LAK on r2SCAN geometries gives Ga-doped ZnTe (F-43m, 2.8×10²⁰ cm⁻³, 1.56% of Zn sites substituted) (periodic dopant array, charge state q = 0, cell fixed to the undoped r2SCAN+rVV10 lattice, no SOC) (remark: not checked against measurements) a mean energy of the minority-spin Ga s level in the conduction band (above the valence band edge) of 2.20 eV, a bottom of the minority-spin Ga s level in the conduction band (above the valence band edge) of 1.91 eV, a top of the minority-spin Ga s level in the conduction band (above the valence band edge) of 2.26 eV, a filling of the minority-spin Ga s level in the conduction band of 0.0 % and a share on Ga of the minority-spin Ga s level in the conduction band of 31 %.